{"compound": "TiAl3 (titanium trialuminide)", "space_group": "I4/mmm, #139", "system": "one P atom captured by the Ti monovacancy, P next to 3 Ti and 9 Al, one Al atom moved from its own site to a site of Ti", "method": "r²SCAN", "Bader charge on P [e]": -1.69, "P Bader volume [Å³]": 21.5}